Computed values

Within DFT-r2SCAN, La5Cu4AuAl15 (I4mm) is found to have an unscreened free-carrier plasma energy ħω_p of 4.08 eV, a smallest eigenvalue of the unscreened plasma frequency tensor of 3.44 eV, a first (lowest) plasmon energy of 13.38 eV, a Q_LSP (−ε′/ε″) at 633 nm of 0.10, a total solar absorptance of an opaque surface of 40 % and a visible light transmittance of a 10 nm film of 19 %.